Calculated properties

At the DFT-HSE06 level, CdZn4Se3Te2 (Cm) (+1.6% biaxial strain in the (001) plane, other dimensions held) (remark: doubtful) shows a direction-averaged hole mass m_h (harmonic mean) of 0.294 m0.